Simulation summary

## strontium manganese oxide Sr2Mn2O5 (space group Pbam, No. 55)
PBEsol+DMFT at 600 K, paramagnetic results
maximum root-mean-square z component of the instantaneous local moment in DMFT: 3.95 μB
maximum persistent local moment μ_loc (one Cartesian component, paramagnetic DMFT): 3.9 μB
DMFT band gap in the paramagnetic phase: 1.3 eV

## Fe2 O3 Pr2 Se2 (space group I4/mmm, No. 139)
PBEsol+DMFT at 600 K, paramagnetic results
remark: 4f moments left out; 4f levels left out
maximum root-mean-square z component of the instantaneous local moment in DMFT: 3.82 μB
maximum persistent local moment μ_loc (one Cartesian component, paramagnetic DMFT): 3.8 μB
DMFT band gap in the paramagnetic phase: 2.1 eV

## potassium sodium iron chloride K3NaFeCl6 (space group C2/m, No. 12)
PBEsol+DMFT at 600 K, paramagnetic results
maximum root-mean-square z component of the instantaneous local moment in DMFT: 3.88 μB
maximum persistent local moment μ_loc (one Cartesian component, paramagnetic DMFT): 3.9 μB
DMFT band gap in the paramagnetic phase: 2.3 eV

## Ba2 La2 Mn1 O12 W2 (space group R-3m, No. 166)
PBEsol+DMFT at 600 K, paramagnetic results
maximum root-mean-square z component of the instantaneous local moment in DMFT: 4.76 μB
maximum persistent local moment μ_loc (one Cartesian component, paramagnetic DMFT): 4.7 μB
DMFT band gap in the paramagnetic phase: 2.2 eV

## alpha-molybdenum trichloride
PBEsol+DMFT at 600 K, paramagnetic results
maximum root-mean-square z component of the instantaneous local moment in DMFT: 3.00 μB
maximum persistent local moment μ_loc (one Cartesian component, paramagnetic DMFT): 2.8 μB
DMFT band gap in the paramagnetic phase: 1.7 eV

## gamma-sodium ferrite
PBEsol+DMFT at 600 K, paramagnetic results
maximum root-mean-square z component of the instantaneous local moment in DMFT: 4.69 μB
maximum persistent local moment μ_loc (one Cartesian component, paramagnetic DMFT): 4.7 μB
DMFT band gap in the paramagnetic phase: 3.9 eV

## lithium lanthanum cobalt oxide LiLa4CoO8 (space group Cmmm, No. 65)
PBEsol+DMFT at 600 K, paramagnetic results
maximum root-mean-square z component of the instantaneous local moment in DMFT: 2.14 μB
maximum persistent local moment μ_loc (one Cartesian component, paramagnetic DMFT): 2.0 μB
DMFT band gap in the paramagnetic phase: 1.5 eV

## copper oxysulfate (space group C2/m, No. 12)
PBEsol+DMFT at 600 K, paramagnetic results
maximum root-mean-square z component of the instantaneous local moment in DMFT: 0.96 μB
maximum persistent local moment μ_loc (one Cartesian component, paramagnetic DMFT): 0.9 μB

## FeCl2 (space group C2/m)
PBEsol+DMFT at 600 K, paramagnetic results
maximum root-mean-square z component of the instantaneous local moment in DMFT: 3.89 μB
maximum persistent local moment μ_loc (one Cartesian component, paramagnetic DMFT): 3.9 μB
DMFT band gap in the paramagnetic phase: 3.9 eV

## ZnCoGe2O6 (space group C2/c)
PBEsol+DMFT at 600 K, paramagnetic results
maximum root-mean-square z component of the instantaneous local moment in DMFT: 2.90 μB
maximum persistent local moment μ_loc (one Cartesian component, paramagnetic DMFT): 2.9 μB
DMFT band gap in the paramagnetic phase: 2.1 eV

## lithium iron oxide Li2FeO3 (space group P-1, No. 2)
PBEsol+DMFT at 600 K, paramagnetic results
maximum root-mean-square z component of the instantaneous local moment in DMFT: 3.92 μB
maximum persistent local moment μ_loc (one Cartesian component, paramagnetic DMFT): 3.8 μB
DMFT band gap in the paramagnetic phase: 0.7 eV

## LiMnTiBr6 (space group P312)
PBEsol+DMFT at 600 K, paramagnetic results
maximum root-mean-square z component of the instantaneous local moment in DMFT: 4.88 μB
maximum persistent local moment μ_loc (one Cartesian component, paramagnetic DMFT): 4.9 μB
DMFT band gap in the paramagnetic phase: 0.6 eV